DFT results

1. Ag-In compound Ag₈In in I4/mmm, no. 139: PET-MAD-S 1.6 (machine-learned potential) lowest zone-center optical phonon frequency (negative if imaginary) 82.21 cm-1
2. Ruddlesden–Popper Sr₄Cr₃O₁₀, -0.8% biaxial strain in the (001) plane: DFT-r2SCAN (remark: not the ground state) length of lattice vector a 3.806 Å, c-axis length 27.98 Å, ρ 5.460 g/cm3, nearest-neighbor distance averaged over all atoms 2.071 Å, shortest center-to-vertex distance in the O coordination polyhedron 1.903 Å, longest O bond length in the first coordination shell 1.990 Å